| compound | system | theory | remark | E_f of the added N vs. N₂ at 0 K (uncorrected) [eV] |
|---|---|---|---|---|
| a shorted capacitor of wurtzite Al0.67Sc0.33N (0001) between Ti-ended TiN(111) electrodes | 8 cation planes thick, ordered alloy with zigzag chains of the rarer cation, rock-salt TiN strained to fit the film, abrupt single-domain model, polarized from bottom to top, with one added N atom in the bottom electrode, one per 55 Å², neutral cell | PBEsol on r²SCAN+rVV10 geometries | not checked against measurements; the electrode is strained by up to 5.6%; an electrode reconstructed; the added atom left the layer that it was put in | 5.07 |